Computed values

| compound | space group | case | method | remark | result |
|---|---|---|---|---|---|
| PbCdSSe | R-3m | - | PET-MAD-S 1.6 (machine-learned potential) | without LO-TO splitting | top zone-centre optical mode 239 cm⁻¹ |
| AuCaGeNaS4 | No. 5 | biaxial ε∥ = -4.5%, (010) plane | MACE-MPA-0 (machine-learned potential) | - | volume per atom 23.1 A^3/atom |
| Co5MoNiTa | No. 123 | - | PBEsol+DMFT | - | long-time d-shell moment in the paramagnet (maximum over sites) 0.225 Bohr magnetons; highest instantaneous on-site magnetic moment of the d electrons 1.761 Bohr magnetons; quasiparticle mass enhancement 1.503 |
| Ga5Sb3Se3 | No. 25 | - | r2SCAN | doubtful | effective mass of electrons 0.19 m0 |